First-principles data

Crystal; Symmetry; System; Theory; Remark; γ_surf [J/m2]
Zn5Se3Te2; Imm2; (100) surface, 8.2 Å film; DFT-PBEsol; -; 0.4
AlCu; P4/mmm; (110) surface, 7.9 Å film; RPBE+D3; doubtful: it includes the strain energy of another functional's geometry; 1.7
Au₄O₃S₃; C2; (100) face, 17.1 Å thick; DFT-PBEsol; doubtful: it includes the strain energy of another functional's geometry; 1.1
LaNbO4; I41/a; (001) surface, 5.9 Å film; DFT-PBE; -; 0.6
BaSrCa8; P4/m; (110) surface, 12.4 Å film; DFT-r2SCAN; doubtful: it includes the strain energy of another functional's geometry; 0.6
Sr₂CuO₃; Immm; (100) face, 3.6 Å thick; SevenNet-0 (machine-learned potential); -; 0.7
NaBiF₄; R-3m; (11-20) face, 4.0 Å thick; DFT-r2SCAN; -; 0.3
MnP-type PdGe; -; (001) face, 9.5 Å thick; PET-OMat-S (machine-learned potential); -; 1.0